Calculated properties

an interstitial O2 molecule in amorphous In-Ga-Zn oxide (In:Ga:Zn = 10:1:1), at a site beside a void where it rests at charge 0 as a triplet O2 molecule, with O bonded to In at 2.61 Å, and O bonded to Zn at 2.40 Å / HISS (remark: a learned potential made the glass; not checked against measurements, and a related check on crystals missed; one site in one model) / effective correlation energy U 0.15 eV
the reaction AlHBr* → AlBr* + H* on Al-terminated γ-TiAl(110) / RPBE//rev-vdW-DF2 (remark: no saddle was found on the path) / energy of the proposed path's top above the adsorbed reactant 0.15 eV
HCO* → CO* + H* on the Si-terminated tetragonal MoSi2(112) surface / r2SCAN+rVV10//rev-vdW-DF2 (remark: the same calculation in rev-vdW-DF2 missed its lab check) / activation barrier from the adsorbed reactant 1.26 eV
O vacancy (V_O) in an MIM stack of amorphous HfO2 with TiN(111) electrodes, 5.2 more O atoms/nm², 1.6 Å from the electrode's outer plane at interface 2, at a site bonded to 3 Hf + 3 Ti, 8.6×10¹³ per cm² / r2SCAN (remark: one site in one model; not checked against measurements) / formation energy at the electrode's Fermi level (against O2 molecules) 5.36 eV / scavenging energy to move this site's O into the electrode (negative if favourable) (between the electrode's inner atoms) 6.45 eV / scavenging energy to move this site's O into the electrode (negative if favourable) (in a vacancy of N that the electrode already has) 0.47 eV
Rh(111) with adsorbed CF3 and no other surface species or termination layer, coverage 1.01 per nm², intact / r2SCAN+rVV10 (remark: this method missed its lab check) / adsorption energy (negative if bound) -2.42 eV
rutile-structured TiO2 with 1 aluminum substituted for titanium and 1 interstitially incorporated lithium per 8 formula units, lowest arrangement found, stress-free, space group P1, the ideal rutile cell's axes a ≤ b, single domain at 0 K and fixed strain / LDA (remark: the same calculation in r2SCAN+rVV10 missed its lab check; the cell is polar, so this may be a frozen ferroelectric's response; undoped rutile TiO2 comes out much too soft) / lowest principal static permittivity 61.7 / middle principal static permittivity 86.0 / highest principal static permittivity 108
InGaZnO4 (amorphous, low density, 5.24 g/cm³), O atom (bonded to 1 In, 1 Ga and 1 Zn; 3.92 Å from the defect) at interstitial H (charge -1; as H on metal; nearest metals Zn at 1.8 Å, In at 1.9 Å, In at 2.8 Å, Ga at 2.8 Å and In at 3.1 Å) / HSE06 on r2SCAN geometries (remark: such values missed their lab check; a learned potential made the glass; usually not the lowest form at this charge; the sign means little, as η is near 1) / quadrupole coupling C_Q of ¹⁷O 4.59 MHz
aqueous cleavage of the Si-Cl bond of Si(OSiH3)(OH)2-Cl (a cluster model of SiO2 with leftover Cl) by HF, 3 further explicit waters, etchant at 1 mol/L, an alternative to the lowest path found, direct path with no adduct / ωB97M-V/C-PCM//B3LYP-D4 (remark: this method missed its lab check) / Gibbs energy barrier at 25 °C (largest rise from the reactants or any minimum reached first) 50.5 kJ/mol
gas-phase dissociation Sc(OMe)2⁻ → Sc(OMe)⁻ + OCH3 / ωB97M-V//ωB97X-D3(BJ) (remark: not checked against measurements) / dissociation energy at 0 K 4.73 eV
Sb in place of one Ru atom 0.2 Å below the Ru/Si-terminated CsCl-type RuSi(110) surface, Sb relaxes off the site / r2SCAN+rVV10 on rescaled rev-vdW-DF2 geometries (remark: the same calculation in rev-vdW-DF2 missed its lab check on pure metals; metastable, as the impurity lies lower away from the site) / substitution energy (Sb taken from gaseous SbH3 minus 3/2 H2, Ru returned to solid Ru) 0.05 eV / segregation energy (from the like site 4.2 Å deep, negative if this site is favored) -4.79 eV
α-cristobalite SiO2(101) with 4.9 single silanols per nm², N atom (in C3H9AlNO; bonded to 2 H and Al; accepting an H bond from O) of the adsorbed product of the step O-AlMe(OiPr)* + NH3 → O-Al(NH2)(OiPr)* + CH4 (earlier: AlMe2(OiPr) monomer binds at O-H and loses Me as CH4), coverage 0.61 per nm² / r2SCAN on r2SCAN+rVV10 geometries (remark: the product may have lower forms) / Bader charge of N (ground state) -1.57 e / Bader charge of N (with the core hole, counting its charge) -1.37 e / adsorbate's gain of Bader electrons with the core hole (which overstates the charge transfer) 0.13
one Au atom on free-standing pristine monolayer 1H-WSe2, at 4% biaxial tension / RPBE on r2SCAN+rVV10 geometries (remark: not checked against measurements) / barrier to pass through the sheet from where it lands 2.63 eV
H2S adsorbed on fluorinated anatase TiO2(001), with 4.7 terminal F per nm², coverage 0.78 per nm², intact / r2SCAN+rVV10 (remark: the real surface's reconstruction is left out) / net Bader charge on the adsorbate 0.14 e / vacuum level shift on adsorption -0.54 eV
amorphous indium zinc oxide with an atomic In:Zn ratio of 1:1, O atom (bonded to 2 In and 2 Zn; 2.92 Å from the defect) at interstitial H (charge -1; as H on metal; nearest metals Zn at 1.7 Å, In at 1.8 Å, Zn at 2.7 Å, Zn at 2.8 Å and Zn at 2.8 Å) / r2SCAN (remark: such values missed their lab check; a learned potential made the glass; usually not the lowest form at this charge) / quadrupole coupling C_Q of ¹⁷O -1.85 MHz / field-gradient asymmetry η 0.66
added fluorine atom in amorphous WSi2, mean over cells, no tunneling / PBEsol + harmonic transition-state theory on rescaled r2SCAN geometries and vibrations (remark: not checked against measurements; a cell of the glass isn't fully settled; a most stable site has a host atom moved to another place, and a lower one may have been missed; an unconverged hop may be higher; for H in metallic glasses such barriers are mostly above the measured ones; a learned potential made the glass; may be off by several orders of magnitude) / log10 of the diffusivity in m²/s (25 °C) -43.7 / log10 of the diffusivity in m²/s (100 °C) -36.3 / log10 of the diffusivity in m²/s (400 °C) -23.2
(0001)-oriented α-Al2O3 with its surface hydroxylated to 15.3 bridging OH per nm², Al atom (bonded to Cl, and to O of the surface) of intact adsorbed AlCl, coverage 0.73 per nm² / r2SCAN+rVV10 (remark: partly dissociated, with a bond stretched by over 18%) / bond length Al-Cl 2.54 Å / bond length Al-O (to the surface) 2.01 Å / height above the adsorbate-free surface's top heavy atom 1.8 Å